We ran BEEF-vdW on a neutral Mo vacancy defect (site 2 of 4) in intermetallic Nb<sub>2</sub>Mo<sub>3</sub> [P4/mmm] (40 atoms/cell) and found that its average DOS within approximately ±0.4 eV of the Fermi level is 0.703 states/eV per atom.
We ran v2-sregTM on intermetallic Mg<sub>2</sub>Pt<sub>3</sub>Al [Cmmm] and found that its average DOS within approximately ±0.4 eV of the Fermi level is 0.241 states/eV per atom.
When Mo incorporated on the Mn sublattice in intermetallic MnAu<sub>4</sub>Ag [P4/mmm] (sublattice concentration 1/4) is calculated with WC (remark: not the ground state), the average DOS within approximately ±0.4 eV of the Fermi level is 0.518 states/eV per atom, the spin polarization near the Fermi level is -5.71 %, the total spin magnetic moment of the cell is 13.28 Bohr magnetons and the highest spin moment of any atom is 4.065 Bohr magnetons.
We ran HSE03 on the niobium carbide Nb<sub>5</sub>C<sub>2</sub> [P-1] and found that its average DOS within approximately ±0.4 eV of the Fermi level is 0.499 states/eV per atom.
When a neutral La vacancy defect in LaNiGeN [P4/nmm] (32 atoms/cell) is calculated with DFT-LDA, the average DOS within approximately ±0.4 eV of the Fermi level is 0.451 states/eV per atom.
We ran r2SCAN meta-GGA on Ge incorporated on the Al sublattice in strontium aluminum silicide Sr<sub>3</sub>Al<sub>2</sub>Si<sub>2</sub> [C2/m] (sublattice concentration 1/10) and found that its average DOS within approximately ±0.4 eV of the Fermi level is 0.304 states/eV per atom.
When a neutral Cu vacancy defect in scandium copper oxide Sc<sub>3</sub>CuO [Cmcm] (30 atoms/cell) is calculated with r2SCAN meta-GGA, the average DOS within approximately ±0.4 eV of the Fermi level is 0.789 states/eV per atom.
When Nb incorporated on the Ta sublattice in TaTi<sub>3</sub>Si<sub>2</sub>Ge<sub>2</sub> [Pmm2] (sublattice concentration 1/4) is calculated with DFT (PBEsol), the average DOS within approximately ±0.4 eV of the Fermi level is 0.583 states/eV per atom.
We ran DFT (PBEsol) on neutral Cu on the Ag site in intermetallic IrAgCu<sub>6</sub> [P4/mmm] (32 atoms/cell) and found that its average DOS within approximately ±0.4 eV of the Fermi level is 0.627 states/eV per atom.
We ran r2SCAN+SOC on YZnGa5 [P4/mmm] and found that its average DOS within approximately ±0.4 eV of the Fermi level is 0.324 states/eV per atom.
When a neutral Ti vacancy in MgTiCu4 [F-43m] (24-atom cell) is calculated with HSE06 hybrid DFT, the average DOS within approximately ±0.4 eV of the Fermi level is 0.474 states/eV per atom.
We ran HSEsol on the neutral N interstitial in intermetallic Ir<sub>2</sub>NiCu<sub>2</sub>Al<sub>3</sub> [Cmm2] (32 atoms/cell) and found that its average DOS within approximately ±0.4 eV of the Fermi level is 0.323 states/eV per atom.